First-principles data

## FeIr3O8 (Immm, orthorhombic)
r2SCAN meta-GGA results
formation energy: -1.07 eV per atom

## Sr8CaHg7S16 (P-1)
HSEsol results
formation energy: -1.38 eV per atom

## VRu15 (P-6m2, hexagonal), no spin
r2SCAN meta-GGA results
formation energy: -0.05 eV per atom

## NdPtAl (Pnma)
r2SCAN meta-GGA results
formation energy: -1.15 eV per atom